reaction Ru(dmbd)(CO)3* → Ru(CH3C(CH)C(CH2)CH3)(CO)3* + H* on Ru/Si-terminated CsCl-type RuSi(110) precovered with 1.2 dmbd per nm², 1.7 nm² cell, dmbd: 2,3-dimethylbutadiene; harmonic transition-state theory on RPBE//rev-vdW-DF2 (remark: may be too fast, as any rise to the separated fragments isn't counted); log10 of the reactive sticking probability at 300 °C, assuming no blocking by the layer -22.4
amorphous oxide with a metal composition of In:Ga:Zn = 10:1:1, O atom (bonded to 3 In and 1 Ga; 3.31 Å from the defect) at interstitial H (charge +1; as a hydroxyl; nearest metals In at 2.6 Å, In at 2.7 Å, In at 2.7 Å, Ga at 2.9 Å and In at 3.0 Å); LAK on r2SCAN geometries (remark: such values missed their lab check; a learned potential made the glass; the sign means little, as η is near 1); ¹⁷O QCC (C_Q) -2.06 MHz
clean Ru(0001) surface, reaction [C5H9O2]* + Ru(tmm)(CO)3 → [C5H9O2]Ru(tmm)(CO)2* + CO (Ru(tmm)(CO)3 = tricarbonyl(trimethylenemethane)ruthenium) at a full inhibitor layer of pivalic acid (bound by tBuCOOH → C5H9O2* + ½ H2; 3.8 per nm²), less one molecule per cell,, 1.57 nm² supercell; rev-vdW-DF2//r2SCAN+rVV10 (remark: not checked against measurements; the separated products may be too high); ΔEr for non-interacting reactants going to non-interacting products 1.12 eV
a-Al2O3 surface, no adsorbates, reaction Al* + CH3OH(g) → Al(OCH3)* + H* (on O) at a top Al atom (originally bonded to 3 O), 1.11 nm² surface cell; RPBE//r2SCAN+rVV10 (remark: not checked against measurements; one patch of a glass that a learned potential made); ΔE_uptake of the ligand -1.43 eV
gas-phase dissociative electron attachment e⁻ + LaMe2 → LaMe + CH3⁻; ωB97M-V//ωB97X-D3(BJ) (remark: not checked against measurements); Eth (thermochemical, 0 K) 2.46 eV
amorphous InGaZnO4 (cooled at 270 K/ps), O atom (bonded to 1 In, 1 Ga and 1 Zn; 3.91 Å from the defect) at interstitial H (charge +1; as a hydroxyl; nearest metals Ga at 2.5 Å, In at 2.7 Å, Zn at 3.0 Å, In at 3.2 Å and Ga at 3.6 Å); HSE06 on r2SCAN geometries (remark: such values missed their lab check; a learned potential made the glass); ¹⁷O QCC (C_Q) 4.69 MHz
gas-phase reaction AsMe2(iBu) → AsMe2 + iBu; ωB97M-V//PBE0-D3(BJ); bond dissociation enthalpy at 298 K 261.7 kJ mol⁻¹; free energy change ΔG for the reaction at 298 K, 1 bar 205 kJ mol⁻¹; free energy change ΔG for the reaction at 500 K, 1 bar 165 kJ mol⁻¹; free energy change ΔG for the reaction at 700 K, 1 bar 125 kJ mol⁻¹
Si(110), with one F on each top Si atom, etch step (*Si)(*SiF)2SiF + H2O(g) + H2O(g) → (*Si)(*SiF)2Si(OH) + HF(g) + H2O(g) (H2O replacing F, with a second H2O as the proton's relay), 1.25 nm² cell; transition-state theory on HSE06-D3(BJ)//r2SCAN+rVV10 with a ωB97M-V cluster correction (remark: r2SCAN+rVV10 missed its lab check on barriers; a higher saddle may lie on the way; the products lie above the transition state); log10 of the elementary-step rate constant in s⁻¹ from the adsorbed state at T = 25 °C -2.9; log10 of the elementary-step rate constant in s⁻¹ from the adsorbed state at T = 250 °C 3.4; log10 of the elementary-step rate constant in s⁻¹ from the adsorbed state at T = 600 °C 6.7